First-principles data

| crystal | system | theory | Co-Co distance [Å] | shortest Co-C distance [Å] |
|---|---|---|---|---|
| gaseous Co2(CO)8⁻ | doublet, anion of: dicobalt octacarbonyl | ωB97X-D3(BJ) | 3.046 | 1.782 |